Calculated properties

monoclinic HfO2 (P21/c), Lu on Hf's site next to interstitial F by PBE0 (remark: Lu_Hf–F_i can rearrange into a lower defect; F_i can rearrange into a lower defect) → pairing energy ((Lu_Hf-F_i)²⁻ from Lu_Hf⁻ + F_i⁻, > 0 is attractive) 0.12 eV